First-principles data

At the PBEsol level, AlTaNbMo3 in Cmm2 shows a calculated bandgap of 0.00 eV.

According to PBE, CoRuTaTi in F$\bar{4}$3m, cubic (P = 2 GPa) has a lattice parameter a of 6.156 Å, a density ρ of 11.07 g/cm³, a mean nearest-neighbour distance of 2.666 Å and a mean Co-site bond distance (CN = 8) of 2.666 Å.

According to PBEsol, AlN in F-43m has a Voigt–Reuss–Hill shear modulus of 118.8 GPa, a Hill Young's modulus E$_H$ of 297.6 GPa, an elastic stiffness c11 of 286.2 GPa, an elastic stiffness c12 of 157.5 GPa and an elastic stiffness c44 of 178.9 GPa. Measurements on AlN (P63mc) find a shear modulus of 130 GPa. Measurements on AlN (hexagonal, P63mc) find a Young's modulus of 350 GPa (ceramic, approximate).

At the r2SCAN level, Al$_2$AsB$_2$N$_3$ in P$\bar{6}$m2, hexagonal shows a calculated bandgap of 0.82 eV.

At the PBE level, α-NaFeO2-type BiKS$_2$ shows a Voigt–Reuss–Hill shear modulus of 22.83 GPa, a Hill Young's modulus E$_H$ of 57.07 GPa, an elastic stiffness c11 of 75.09 GPa, an elastic stiffness c12 of 20.51 GPa and an elastic stiffness c13 of 22.98 GPa.

According to LDA, In4GaP5 in Cm (-1.5% biaxial strain in the (010) plane) has a directional harmonic mean hole mass ⟨1/m$_h$*⟩⁻¹ of 0.162 m_e, an E(ε) − E(0) of 4.985 meV/atom and a mean in-plane stress σ$_∥$ (positive = tensile) of -2.219 GPa.

At the LDA (VWN) level, Ca2ZrSnO6 in P4/mmm shows an electron band mass of 0.32 m_e.

At the PBEsol level, RuNiCo3 in I4mm shows a magnetic moment of 1.28 Bohr magnetons per atom.

At the PBEsol level, KLaO$_2$ in R$\bar{3}$m, rhombohedral shows a directional harmonic mean hole mass ⟨1/m$_h$*⟩⁻¹ of 1.552 m_e.

At the PBE level, Ga4AlP2As3 in R3m (-1.5% biaxial strain in the (0001) plane) shows a calculated direct band gap of 1.057 eV.

According to PBE+U, AgCrO$_4$Sb in Imma, orthorhombic has a largest single-site spin moment (m$_{max}$) of 3.700 μB.

According to rev-vdW-DF2, GeSb$_4$SnTe$_8$ in P2/m, monoclinic ([100] axis strained uniaxially by +1.5%) has a lattice parameter a of 7.634 Å, a cell length b of 4.313 Å, a cell length c of 13.85 Å, a density ρ of 6.286 g/cm³, a mean nearest-neighbour distance of 3.036 Å and a shortest Sb–neighbor distance in the first coordination shell of 3.018 Å.